compound	system	method	remark	gain of s electrons in the atom's sphere (relative to the same atom without the defect)
amorphous 2:3:1 indium-gallium-zinc oxide	In atom (with a share of the trapped electrons; neighbours O at 2.18, 2.19, 2.23 and 2.24 Å; nearest metal Ga at 2.69 Å; 3.87 Å from the defect) at an O vacancy holding one H (charge -1; as H on metal; the missing O was bonded to 1 In, 1 Ga and 2 Zn; nearest metals Zn at 1.8 Å, Zn at 1.9 Å, Ga at 2.1 Å, In at 2.4 Å and In at 3.4 Å)	r2SCAN	a learned potential made the glass; metals trap two of the electrons, and in HSE06 such forms are almost never as stable as charge +1	0.08
amorphous 1:4:1 indium-gallium-zinc oxide	Ga atom (with a share of the trapped electrons; neighbours O at 1.92, 1.96 and 1.98 Å; nearest metal In at 2.78 Å; 1.61 Å from the defect) at an O vacancy (charge 0; the missing O was bonded to 3 In and 1 Ga; nearest metals Ga at 1.6 Å, In at 1.8 Å, In at 2.6 Å, In at 2.7 Å and Ga at 3.2 Å)	r2SCAN	a learned potential made the glass	0.10
amorphous 3:2:1 indium-gallium-zinc oxide	In atom (with a share of the trapped electrons; neighbours O at 2.18, 2.19 and 2.36 Å; nearest metal Zn at 3.01 Å; 2.35 Å from the defect) at an O vacancy holding one H (charge -1; as H on metal; the missing O was bonded to 4 In; nearest metals In at 1.9 Å, In at 2.1 Å, In at 2.4 Å, In at 2.9 Å and Ga at 3.5 Å)	r2SCAN	a learned potential made the glass; it may ionize in a larger cell; metals trap two of the electrons, and in HSE06 such forms are almost never as stable as charge +1	0.34
amorphous oxide of Ga and Zn in the atomic ratio 2:1	Ga atom (with a share of the trapped electrons; neighbours O at 1.82, 1.88 and 1.93 Å; nearest metal Ga at 2.44 Å; 5.41 Å from the defect) at interstitial H (charge -1; as a hydroxyl; nearest metals Ga at 2.4 Å, Zn at 2.5 Å, Zn at 2.7 Å, Ga at 3.2 Å and Ga at 3.2 Å)	r2SCAN	a learned potential made the glass; metals trap two of the electrons	0.04